Simulation summary

According to r2SCAN meta-GGA, Si on Hf's site near the interface of monoclinic HfO2(001) on amorphous SiO2 (3.9 Å into the monoclinic HfO2 from interface 1, at a site bonded to 7 O) (remark: one site in one model; shallow levels aren't counted; includes a wider rearrangement of the stack) has a stable charge state (EF at VBM of monoclinic HfO2) of 2 e and a thermodynamically stable charge q with EF at EC of monoclinic HfO2 of -2 e.